| Compound | Symmetry | Theory | Theoretical band gap E_g [eV] |
|---|---|---|---|
| orthorhombic InTiNbN₄ | Ima2 | HSE06 | 1.9 |
| cubic Li₂TlSb | Fm3̄m | HSE06 | 0.5 |